DFT results

r2SCAN with HSE06 band edges predicts that a Ge substitutional on As in tetragonal zinc diarsenide [P4_32_12, tetragonal] (site 8b, x/a = 0.17, y/b = 0.69, z/c = 0.45) (remark: further charges may be stable) has an emission width at 300 K (electron capture at charge 0) of 0.20 eV. r2SCAN with HSE06 band edges predicts that antisite Ga on the Sb sublattice in tetragonal Sr2GaSbO6 [I4/m, tetragonal] has an emission width at 300 K (electron capture at charge -1) of 0.61 eV. r2SCAN gives the (111) surface of SrNi2B2 [Cmcm] (ending in B over Ni) an outer atoms move out from slab middle (B) of -0.16 Å. r2SCAN with HSE06 band edges predicts that a C substitutional on O in monoclinic Y3ONS2 [C2/m, monoclinic] (in the growth environment that most promotes this defect) (remark: further charges may be stable) has a formation energy with Fermi level in mid gap of 2.17 eV.